Simulation summary

TASK run on As vacancy near the interface of Al₂O₃ on cation-terminated In₀.₅Ga₀.₅As(001), in In₀.₅Ga₀.₅As, 7.9 Å from Al₂O₃/In₀.₅Ga₀.₅As interface 2, lower cation-terminated In₀.₅Ga₀.₅As(001) face, site coordinated by 2 Ga and 2 In (remark: one site in one model; the defect moves or rebonds away from this site; includes a wider rearrangement of the stack; not converged with the cell's size; the same calculation in HSE06 missed its lab check) finished: U_eff = E(q+1) + E(q−1) − 2E(q) at q = -2 = -0.04 eV
r2SCAN run on amorphous In-Ga-Zn-O (In:Ga:Zn = 5:1:3), In atom (neighbours O at 2.17, 2.19, 2.23, 2.25 and 2.35 Å; H at 1.82 Å; nearest metal Zn at 3.08 Å; 1.82 Å from the defect) at an O vacancy holding two H (charge 0; as two H on metals; the missing O was bonded to 2 In and 1 Zn; nearest metals In at 2.1 Å, In at 2.1 Å, Zn at 2.2 Å, In at 3.2 Å and Zn at 3.2 Å) (remark: not checked against measurements; a learned potential made the glass; with the core hole its sign may differ) finished: initial-state chemical shift of the In 1s binding energy from its mean in the defect-free film = 0.25 eV, initial-state In 1s core-level binding energy shift relative to the same atom in the defect-free structure = -0.70 eV
r²SCAN+rVV10 run on tetragonal polymorph of ZrO₂ (P42/nmc) with germanium replacing 25% of the host cations, σ = 0, single SQS configuration, Zr₂₄Ge₈O₆₄ (remark: the tetragonal cell is distorted, and is tetragonal only on average) finished: theoretical density = 5.934 g/cm^3, ω_eff of the polar phonons = 259 cm-1
optB88-vdW//r²SCAN+rVV10 run on pristine Cu(111), reaction HfCp(NMe2)3 → Hf(C5H5)(NMe2)2* + NMe2* (HfCp(NMe2)3 = (cyclopentadienyl)tris(dimethylamido)hafnium) at a full inhibitor layer of methanesulfonic acid (bound by MeSO3H → CH3SO3* + ½ H2; 5.4 per nm²), less one molecule per cell,, simulation cell cross-section 1.48 nm² (remark: not checked against measurements; an unconfirmed saddle; the inhibitors move aside, over an unknown barrier; the reference layer relaxed to a lower form) finished: apparent activation energy relative to the separated reactants = 0.57 eV, activation energy from the adsorbed state = 1.62 eV, change in transition-state energy due to the inhibitor (inhibited − uninhibited, most favorable site on each) = 0.96 eV
r²SCAN+rVV10//rev-vdW-DF2 run on reaction Ti(N(CH3)2)2Cp(NH)* + H* → Ti(N(CH3)2)Cp(NH)* + HN(CH3)2* on N/Ti-terminated TiN(100) (remark: the same calculation in rev-vdW-DF2 missed its lab check) finished: activation barrier with respect to the separately adsorbed reactants = 1.18 eV
PBE0-D3(BJ)//ωB97X-D3(BJ) run on gas-phase dissociation AuMe2(PMe3) → AuMe2 + PMe3 (remark: not checked against measurements) finished: bond dissociation energy at 0 K = 1.18 eV
r²SCAN+rVV10 run on a-SiO₂ with 4.1 OH/nm², etch step (*O)2SiF2 + HF(g) → (*O)SiF3 + *OH (HF breaking the Si-O back bond; once the site has reacted with 1 HF), one Si at the site coordinated before the step to F at 1.57 and 1.57 Å and O at 1.61 and 1.61 Å, 1.45 nm² simulation cell (remark: one patch of a glass that a learned potential made; one site of one small amorphous model; the surface is metastable, as it has a lower form) finished: product-state length of the new Si-F bond = 1.57 Å, product-state length of the new O-H bond = 0.96 Å
HSE06 ΔSCF on r²SCAN+rVV10 geometries run on hydroxylated monoclinic ZrO₂(1̄11) surface (4.5 bridging OH/nm²), surface Zr atom (bonded to 7 O, and to Cl of the adsorbate; 1.1 Å below the adsorbate-free surface's top heavy atom) beside reacted Si(nPr)Cl3 (split into C3H7Cl2Si (on O and Zr) and Cl (on Zr)), adsorbed at a surface density of 0.75 × 10¹⁴ per cm² (remark: its lab check passed, but had no case like this; other products may be lower; less sure for a transition metal in a compound) finished: ΔBE(Zr 3d5/2) vs. the substrate peak = 0.32 eV
PBEsol ΔSCF on r²SCAN+rVV10 geometries run on fluorinated monoclinic HfO₂(1̄11) with a surface F density of 18.3 × 10¹⁴ cm⁻², O atom (bonded to C, and to Hf of the surface) of intact adsorbed acetylacetone (enol), adsorbed at a surface density of 0.76 × 10¹⁴ per cm² (remark: not checked against measurements; the surface is metastable, as it has a lower form; a bond of the surface opens) finished: ΔEB(O 1s) vs. C-bound O in Hacac(g) = 2.27 eV
ωB97M-V/SMD//B3LYP-D4 run on rupture of the silicon–carbon bond of the low-k organosilicate model compound SiF₃-CH₃ by the OH⁻ anion in an aqueous medium, 1 further explicit water, etchant at 1 mol/L, associative path (remark: this method missed its lab check; with so few waters the separated reactants lie too high, so the etchant seems too reactive) finished: reactant complex (RC) electronic energy relative to infinitely separated reactants = -10.3 kJ mol⁻¹, Eel(TS1) − Eel(separated reactants) for Si–O bond formation with H transfer = -9.5 kJ mol⁻¹, electronic energy of INT (adduct) relative to infinitely separated reactants = -128.2 kJ mol⁻¹, electronic energy of the second transition state relative to the separated reactants (Si-O forms, Si-C breaks and H transfer) = 14.9 kJ/mol, electronic energy change from the isolated reactants to the product complex = -229.4 kJ mol⁻¹
B3LYP-D4/C-PCM with no outer waters run on aqueous [Pd(C3H4N2)(H2O)3]²⁺, square planar, singlet, ligand bound by 1 ring N, protonated at ring N; ligand, in any protonation state: imidazole finished: highest harmonic vibrational frequency = 3777 cm-1
r2SCAN run on low-density a-InGaZnO₄ (ρ = 4.75 g/cm³), O atom (bonded to 2 Ga and 1 Zn; 3.01 Å from the defect) at an O vacancy holding one H (charge +1; as H on metal; the missing O was bonded to 2 Ga and 1 Zn; nearest metals Ga at 1.7 Å, Ga at 1.9 Å, Zn at 2.3 Å, Ga at 3.6 Å and In at 3.8 Å) (remark: not checked against measurements; a learned potential made the glass; without the cell's charged background, about 0.2 eV higher per unit of positive charge; with the core hole its sign may differ) finished: initial-state chemical shift of the O 1s binding energy from its mean in the defect-free film = -0.02 eV, initial-state O 1s core-level binding energy shift relative to the same atom in the defect-free structure = -0.15 eV
LAK on r²SCAN geometries run on amorphous In-Ga-Zn-O (In:Ga:Zn = 1:1:2), O atom (bonded to 1 Ga and 2 Zn at 1.83 to 1.97 Å), melt-quench model no. 2, without defects (remark: such values missed their lab check; a learned potential made the glass) finished: oxygen-17 quadrupolar coupling C_Q = 4.72 MHz
harmonic transition-state theory on RPBE//rev-vdW-DF2 run on MoSi₂(110) surface step CH₃C(CH₂)(CH₃)N(a) → CH₃C(CH₂)CH₃(a) + N(a) (tetragonal phase, Mo/Si-terminated) finished: log10 of the forward rate coefficient in s⁻¹ at 200 °C = 7.6, log10 of the forward rate coefficient in s⁻¹ at 300 °C = 8.6, log10 of the forward rate coefficient in s⁻¹ at 400 °C = 9.3, log10 of the site-normalized backward rate constant in s⁻¹ at unit coverages, 300 °C = 7.3
r2SCAN run on a-In-Zn-O (cation ratio In:Zn = 5:1), O atom (bonded to 2 In and 2 Zn; 3.95 Å from the defect) at interstitial H (charge +1; as a hydroxyl; nearest metals In at 2.6 Å, In at 2.7 Å, In at 2.7 Å, In at 2.8 Å and In at 3.0 Å) (remark: not checked against measurements; a learned potential made the glass; without the cell's charged background, about 0.2 eV higher per unit of positive charge; with the core hole its sign may differ) finished: initial-state chemical shift of the O 1s binding energy from its mean in the defect-free film = -0.03 eV, initial-state O 1s core-level binding energy shift relative to the same atom in the defect-free structure = 0.04 eV
PBEsol + Landauer transport run on hcp Ru (213̄1) twin grain boundary with H solute atoms, interstitial, 1.07 solute atoms/nm² (remark: the same calculation in r2SCAN missed its lab check on pure metals' clean boundaries; may not be converged) finished: solute contribution to the specific grain boundary resistance = 0.001 fΩ m², RA = 0.768 fΩ m², average reflection probability R = 53.7 %, Landauer G/A = 0.6992 ×10¹⁵ S/m²
r²SCAN+rVV10 run on (0001)-oriented β-Si₃N₄ with 6.0 NH₂ and 6.0 NH surface species per nm², band of the N-H stretch of hydrogen-bonded NH2 bonded to two Si (the lower in wavenumber of 2 such; one mode per cell) at the reacting site after the step N-H* + MoF6 → N-MoF5* + HF, supercell cross-section 1.5 nm² (remark: not checked against measurements; the product may have lower forms) finished: absolute IR intensity A per cell (E-field perpendicular to the surface) = 6.3 km/mol
B2GP-PLYP-D3(BJ)//ωB97X-D3(BJ) run on gaseous SiHFBrI, name: bromofluoroiodosilane (remark: not checked against measurements) finished: electron affinity E(optimized neutral) − E(optimized anion) = 0.90 eV, E(neutral) − E(anion) at the anion's equilibrium geometry = 2.57 eV
PBE0-D3(BJ)//ωB97X-D3(BJ) run on gas-phase dissociative ionization e⁻ + LaCl3(NCMe) → LaCl3 + MeCN⁺ + 2 e⁻, NCMe: acetonitrile (remark: not checked against measurements) finished: thermochemical threshold at 0 K = 12.92 eV
rev-vdW-DF2 run on *SiF₄ → *SiF₃ + *F over Mo(111) (remark: this method missed its lab check; DFT didn't follow the whole path) finished: activation energy from the adsorbed reactant = 0.09 eV, Ea,app (from the gas-phase reactant) = -0.23 eV
HISS run on O vacancy that has trapped two H in amorphous In–Ga–Zn oxide of composition In:Ga:Zn = 1:2:1 (remark: a learned potential made the glass; not checked against measurements) finished: standard deviation of the per-H reaction energy for H uptake by the vacancy from H₂ gas across sites, charge state 0 when empty, 0 when filled, EF at the conduction band minimum = 0.12 eV, standard deviation of the per-H reaction energy for H uptake by the vacancy from H₂ gas across sites, charge state +2 when empty, 0 when filled, EF at the conduction band minimum = 0.26 eV
scalar-relativistic r²SCAN run on niobium–lanthanum neutral-atom pair in isolation, lowest electronic state found, interaction energy divided by the bare nuclear Coulomb repulsion (remark: not checked against measurements; r2SCAN's free La atom has a configuration that isn't the lowest in CCSD(T)) finished: screening function Φ(R = 1.1 Å) = 0.00548, screening function Φ(R = 1.2 Å) = 0.00390, screening function Φ(R = 1.3 Å) = 0.00272, screening function Φ(R = 1.4 Å) = 0.00183, screening function Φ(R = 1.5 Å) = 0.00119, screening function Φ(R = 1.6 Å) = 0.000723
r²SCAN+rVV10//rev-vdW-DF2 run on reaction HI* + F* → HF* + I* on Rh(111) (remark: not checked against measurements; the slab's lower magnetic state isn't used) finished: surface reaction energy ΔE, each adsorbate in its own cell = -1.80 eV
scalar-relativistic PBE0 run on nickel–germanium neutral-atom pair in isolation, lowest-lying state found, central collision (b = 0), energy in the centre-of-mass frame (remark: not checked against measurements) finished: distance of closest approach at 1 eV = 1.659 Å, distance of closest approach at 3 eV = 1.577 Å, distance of closest approach at 10 eV = 1.420 Å, distance of closest approach at 30 eV = 1.224 Å, distance of closest approach at 100 eV = 0.992 Å, distance of closest approach at 300 eV = 0.778 Å
r²SCAN ΔSCF on r²SCAN+rVV10 geometries run on gaseous tetraethoxohafnium (Hf(OEt)4), Hf atom (bonded to 4 O), molecule in vacuo (remark: its lab check passed, but lacked some of these elements; its calibration, in a metal, may not carry over; less sure for a transition metal in a compound) finished: vacuum-referenced Hf 4f7/2 core-level binding energy calibrated against one experimental peak = 21.35 eV
r²SCAN (VASP) run on Ge [Fd3̄m], Fe interstitial at the (111) intrinsic stacking fault, q = 0 finished: Fe magnetic moment at the lowest-energy site in the fault = 1.97 Bohr magnetons, magnetic moment of the iron atom at a site remote from the fault plane = 2.24 Bohr magnetons
r²SCAN+rVV10//rev-vdW-DF2 run on the reaction SiI3N(CH3)2* → SiI2N(CH3)2* + I* on Si-terminated Mo3Si(110) (remark: the same calculation in rev-vdW-DF2 missed its lab check; DFT didn't follow the whole path) finished: Ea,app (from the gas-phase reactant) = -1.08 eV
B2GP-PLYP-D3(BJ)//ωB97X-D3(BJ) run on gas-phase dissociative ionization e⁻ + Ru(EtCp)2 → Ru(EtCp) + EtCp⁺ + 2 e⁻ (remark: not checked against measurements; a ground state's spin is unsure) finished: thermochemical threshold at 0 K = 14.12 eV
rev-vdW-DF2 run on palladium cluster (n = 2) on a monolayer WSe₂ support, lowest total energy among the structures sampled, no cluster-surface reaction (remark: the same calculation in r2SCAN+rVV10 missed its lab check) finished: energy gain per atom on clustering of isolated adatoms (positive if clustering is favourable) = 0.07 eV, energy cost of splitting off one atom as an isolated adatom = 0.13 eV, formation energy per atom relative to the bulk metal = 1.99 eV, energy released per atom on forming the adsorbed cluster from free gas-phase atoms (positive if exothermic) = 2.03 eV
DD-PBE0 on r²SCAN+rVV10 geometries run on perovskite SrHfO3 with 2 Ca for Sr in 8 formula units, one quasi-random cell, stress-free, space group P21/m (remark: not checked against measurements) finished: computed Eg = 6.43 eV
a collision-limit estimate on PBE0-D3(BJ) run on the gas-phase reaction ReCp(CO)2(N2) → ReCp(CO)(N2) + CO (remark: not checked against measurements; a ground state's spin is unsure) finished: upper limit of log10 k∞ (k∞ in s⁻¹) at 200 °C = -14.3, upper limit of log10 k∞ (k∞ in s⁻¹) at 300 °C = -8.6, upper limit of log10 k∞ (k∞ in s⁻¹) at 400 °C = -4.6
r2SCAN run on a-In-Zn-O (cation ratio In:Zn = 1:2), O atom (bonded to 2 In and 1 Zn; 3.94 Å from the defect) at an O vacancy (charge +2; the missing O was bonded to 4 In; nearest metals In at 2.1 Å, In at 2.2 Å, In at 2.4 Å, In at 2.8 Å and Zn at 3.0 Å) (remark: not checked against measurements; a learned potential made the glass; includes a lasting rearrangement of the glass; without the cell's charged background, about 0.2 eV higher per unit of positive charge; with the core hole its sign may differ) finished: initial-state chemical shift of the O 1s binding energy from its mean in the defect-free film = -0.23 eV, initial-state O 1s core-level binding energy shift relative to the same atom in the defect-free structure = 0.39 eV